formula; space group; case; method; remark; result
ZrNi2Al5; No. 139; -; r²SCAN; -; heat of formation -0.62 eV per atom
BeAlB; No. 216; -; r²SCAN; -; "mass per unit volume 2.56 g/cm^3; formation energy ΔEcp relative to the most competing phases -31 meV/atom; cohesive energy Ec 4.61 eV per atom; density of states at the Fermi level 0.01 per eV per atom"
Pb7PtI16; No. 2; -; rev-vdW-DF2; -; average volume per atom 41.6 A^3/atom
CdRh2S4; No. 227; -; HSE06; -; calculated energy band gap 1.95 eV
sodium-doped SnS with a dopant concentration of 10^18.8 cm⁻³, grown at 500 °C and anion share 1; -; -; VASP (PBEsol); -; "log₁₀ of the valence-band hole concentration in cm⁻³ 19.71; acceptor binding energy 0.00140 eV; decimal logarithm of the compensation charge density in cm⁻³ 12.11; supersaturation Δμ -0.440 eV"
Ti3Nb2Ga2C4; No. 166; no spin; r²SCAN; -; "mass per unit volume 6.19 g/cm^3; cohesive energy Ec 6.49 eV per atom; density of states at the Fermi level 0.282 per eV per atom"
MgHgO2; R-3m; (01-12) surface; r2SCAN+rVV10; -; ionisation energy 6.09 eV
GaSb doped to 10^19.7 cm⁻³ with germanium, grown at 550 °C in 10^−2.5 bar of hydrogen with the anion chemical potential a fraction 0.5 of the way from the anion-poor to the anion-rich limit, and subsequently annealed at 375 °C; -; -; VASP (PBEsol); in holes, at the solubility limit; log10 doping limit (cm⁻³) 20.47
Sc2RhGa(110) slab; No. 225; -; RPBE; on (110), nearest to Rh; "RPBE transition-state energy for N2 dissociation 0.28 eV; final-state energy EFS for N2 dissociation (adjacent fragments, RPBE) -1.08 eV"
NaInSi2O6 clinopyroxene; -; -; r2SCAN+rVV10; -; heat of formation -2.69 eV per atom
PbO2; P-3m1; (0001) surface; rev-vdW-DF2; -; surface energy σ 0.14 J/m²
Na2GeS3; No. 12; -; r²SCAN; -; magnetization M 0.00 μB/atom